Calculations on LiMg2In2 in R-3m, rhombohedral with r2SCAN+rVV10 yield an energy width of the hyperbolic regime of 0.00 eV, a CIELAB chroma C*_ab of 1, a CIE L* of 92, a redness (a*) of 0.00, a CIE 1976 colour parameter b* of 0.00 and a lowest of the three principal plasma energies of 6.27 eV.
Calculations on CaCuGa in Pnma, orthorhombic with DFT-r2SCAN yield an energy width of the hyperbolic regime of 0.00 eV, a CIELAB chroma C*_ab of 2, a CIE L* of 81, a redness (a*) of -2, a CIE 1976 colour parameter b* of 0.00 and a lowest of the three principal plasma energies of 3.50 eV.
With DFT-r2SCAN, we obtain for HfOs2 in P63/mmc, hexagonal an energy width of the hyperbolic regime of 0.00 eV, a CIELAB chroma C*_ab of 2, a CIE L* of 82, a redness (a*) of 1, a CIE 1976 colour parameter b* of 2 and a lowest of the three principal plasma energies of 2.60 eV.
Calculations on NaRh2P2 in Amm2 with DFT-r2SCAN yield an energy width of the hyperbolic regime of 0.21 eV, a CIELAB chroma C*_ab of 10, a CIE L* of 69, a redness (a*) of -3, a CIE 1976 colour parameter b* of -10 and a lowest of the three principal plasma energies of 1.00 eV.
Calculations on L21 Pd2TiAl with DFT-r2SCAN yield an energy width of the hyperbolic regime of 0.00 eV, a CIELAB chroma C*_ab of 9, a CIE L* of 74, a redness (a*) of -7, a CIE 1976 colour parameter b* of 5 and a lowest of the three principal plasma energies of 4.18 eV.
With DFT-r2SCAN, we obtain for ThPtSi in I41md, tetragonal an energy width of the hyperbolic regime of 0.00 eV, a CIELAB chroma C*_ab of 1, a CIE L* of 71, a redness (a*) of -1, a CIE 1976 colour parameter b* of 0.00 and a lowest of the three principal plasma energies of 2.10 eV.
Calculations on W2NiB2 in Immm, orthorhombic with DFT-r2SCAN yield an energy width of the hyperbolic regime of 0.00 eV, a CIELAB chroma C*_ab of 5, a CIE L* of 78, a redness (a*) of -2, a CIE 1976 colour parameter b* of 4 and a lowest of the three principal plasma energies of 3.42 eV.
With r2SCAN+rVV10, we obtain for Li2HgIn2 in I4/mmm, tetragonal an energy width of the hyperbolic regime of 0.00 eV, a CIELAB chroma C*_ab of 5, a CIE L* of 90, a redness (a*) of 4, a CIE 1976 colour parameter b* of -3 and a lowest of the three principal plasma energies of 5.13 eV.
With DFT-r2SCAN, we obtain for TaMoPt4 in Pmmm, orthorhombic an energy width of the hyperbolic regime of 0.00 eV, a CIELAB chroma C*_ab of 1, a CIE L* of 80, a redness (a*) of 1, a CIE 1976 colour parameter b* of -1 and a lowest of the three principal plasma energies of 3.40 eV.
Calculations on geversite (platinum diantimonide) with DFT-r2SCAN yield an energy width of the hyperbolic regime of 0.00 eV, a CIELAB chroma C*_ab of 2, a CIE L* of 81, a redness (a*) of -1, a CIE 1976 colour parameter b* of -1 and a solar absorptivity of a planar surface of 45 %.
With DFT-r2SCAN, we obtain for MgPd4Al3 in Im-3m, cubic an energy width of the hyperbolic regime of 0.00 eV, a CIELAB chroma C*_ab of 46, a CIE L* of 82, a redness (a*) of 8, a CIE 1976 colour parameter b* of 45 and a lowest of the three principal plasma energies of 7.69 eV.
With r2SCAN+rVV10, we obtain for Th2Se4SCl in Pmm2, orthorhombic an energy width of the hyperbolic regime of 1.84 eV, a CIELAB chroma C*_ab of 10, a CIE L* of 63, a redness (a*) of 4, a CIE 1976 colour parameter b* of 9 and a lowest of the three principal plasma energies of 0.09 eV.
Calculations on 1T-platinum ditelluride with r2SCAN+rVV10 yield an energy width of the hyperbolic regime of 0.00 eV, a CIELAB chroma C*_ab of 3, a CIE L* of 84, a redness (a*) of -3, a CIE 1976 colour parameter b* of 1 and a lowest of the three principal plasma energies of 4.00 eV.
Calculations on HgIn2TaSe2 in P-6m2 with r2SCAN+rVV10 yield an energy width of the hyperbolic regime of 0.27 eV, a CIELAB chroma C*_ab of 6, a CIE L* of 81, a redness (a*) of 0.00, a CIE 1976 colour parameter b* of 6 and a lowest of the three principal plasma energies of 2.11 eV.
Calculations on In2TaMoS4 in P-6m2, hexagonal with DFT-r2SCAN yield an energy width of the hyperbolic regime of 0.16 eV, a CIELAB chroma C*_ab of 6, a CIE L* of 67, a redness (a*) of 1, a CIE 1976 colour parameter b* of -6 and a lowest of the three principal plasma energies of 0.46 eV.
Calculations on Li3CuAl5 in P-3m1, trigonal with DFT-r2SCAN yield an energy width of the hyperbolic regime of 0.00 eV, a CIELAB chroma C*_ab of 1, a CIE L* of 88, a redness (a*) of -1, a CIE 1976 colour parameter b* of 0.00 and a lowest of the three principal plasma energies of 4.05 eV.
Calculations on ThAl3C in Cmcm, orthorhombic with DFT-r2SCAN yield an energy width of the hyperbolic regime of 0.00 eV, a CIELAB chroma C*_ab of 3, a CIE L* of 82, a redness (a*) of 0.00, a CIE 1976 colour parameter b* of 3 and a lowest of the three principal plasma energies of 3.32 eV.
Calculations on Y4NiCu3Si4 in P63/mmc, hexagonal with DFT-r2SCAN yield an energy width of the hyperbolic regime of 0.00 eV, a CIELAB chroma C*_ab of 20, a CIE L* of 74, a redness (a*) of 4, a CIE 1976 colour parameter b* of 20 and a lowest of the three principal plasma energies of 1.56 eV.
With DFT-r2SCAN, we obtain for CaAu in Cmcm, orthorhombic an energy width of the hyperbolic regime of 0.00 eV, a CIELAB chroma C*_ab of 15, a CIE L* of 73, a redness (a*) of 14, a CIE 1976 colour parameter b* of 6 and a lowest of the three principal plasma energies of 4.07 eV.
Calculations on RhIrO4 in Pmn21, orthorhombic with DFT-r2SCAN yield an energy width of the hyperbolic regime of 0.00 eV, a CIELAB chroma C*_ab of 13, a CIE L* of 52, a redness (a*) of 3, a CIE 1976 colour parameter b* of -13 and a lowest of the three principal plasma energies of 2.99 eV.
Calculations on BaSrBi2 in Pmma, orthorhombic with DFT-r2SCAN yield an energy width of the hyperbolic regime of 2.42 eV, a CIELAB chroma C*_ab of 5, a CIE L* of 71, a redness (a*) of -4, a CIE 1976 colour parameter b* of 4 and a lowest of the three principal plasma energies of 0.78 eV.
With DFT-r2SCAN, we obtain for Na3Pt2B in P4/mbm, tetragonal an energy width of the hyperbolic regime of 0.21 eV, a CIELAB chroma C*_ab of 18, a CIE L* of 65, a redness (a*) of -3, a CIE 1976 colour parameter b* of 18 and a lowest of the three principal plasma energies of 2.77 eV.
With DFT-r2SCAN, we obtain for Pd6SiP in Amm2 an energy width of the hyperbolic regime of 0.00 eV, a CIELAB chroma C*_ab of 6, a CIE L* of 79, a redness (a*) of 0.00, a CIE 1976 colour parameter b* of 6 and a lowest of the three principal plasma energies of 3.62 eV.
With DFT-r2SCAN, we obtain for Pt2B in P63/mmc, hexagonal an energy width of the hyperbolic regime of 0.00 eV, a redness (a*) of 1 and a −ε_1/ε_2 at 633 nm of 0.19.